- TiHf$_{2}$O$_{6}$ (space group C222, #21), shear strain of +1.2% between the [100] and [010] directions: HSEsol (remark: doubtful: it includes the strain energy of another functional's geometry) ΔE vs. the undeformed cell 0.192 meV/atom
- tetragonal strontium titanate, +1.5% biaxial strain parallel to (001): PBEsol ΔE vs. the undeformed cell 5.051 meV/atom, average of the two in-plane principal stresses (tension taken as positive) 4.824 GPa